Calculated properties

At the MS2 level, ordered Mg0.5Cd0.5S in Cm (remark: doubtful: it includes the strain energy of another functional's geometry) shows a heat of formation of -1.1 eV per atom.
At the DFT-r2SCAN level, AlGaInCoIr2Ti3 in Pm (remark: doubtful: it includes the strain energy of another functional's geometry) shows an E_mix (ref. Ti3Ir2CoGa2Al and Ti3Ir2CoIn2Al, both Amm2) of 1.127 meV/atom.
At the DFT-PBEsol level, a (001) film of Pd2Au5Ag2 (about 8 Å thick (on the ordered crystal's own axes)) shows a lattice parameter a of 4.052 Å, a cell length b of 8.962 Å, an average nearest-neighbor distance ⟨d_NN⟩ of 2.745 Å and a separation of the outermost nuclei along the surface normal of 6.820 Å.
According to r²SCAN+SOC, CsMnBr3 in P63/mmc (remark: not the ground state) has a magnetization M of 1.0 μ_B/atom.
According to PET-OMAD-S (machine-learned potential), neutral H at an interstitial site (H_i) in Sr3Si5 in P31m (pure-element reservoirs, 24-atom supercell) has a ΔE_f of -0.1 eV.
At the HSE06+D3(BJ) level, MoNbSe4 in Pmma shows a N(E) within ~0.4 eV of E_F of 0.356 states/eV per atom.
At the PET-MAD-S 1.6 (machine-learned potential) level, GeTe3 in P4/mmm shows a mean atomic volume of 30 Å^3/atom.
At the HSEsol level, the (10-11) facet of Ag2Sc2C in R-3m (11.2 Å slab) shows a N(E) within ~0.2 eV of E_F of 0.368 states/eV per atom.